Calculated properties

Calculations on the Ba₂MgB₂S₆(100) surface in C2/m (thickness t = 9.9 Å) with DFT-LDA yield an ionization potential of 4.4 eV.

Calculations on the (010) surface of RbVO3 in Pbcm (11.3 Å film) with DFT (r2SCAN) yield an ionization potential of 6.5 eV.

Calculations on the (100) surface of K2CdCl4 in C2/m (17.2 Å film) with r²SCAN-L yield an ionization potential of 6.1 eV.

Calculations on the SrAg₂Te₂(010) surface in C2/c (thickness t = 8.8 Å) with HISS yield an ionization potential of 4.5 eV.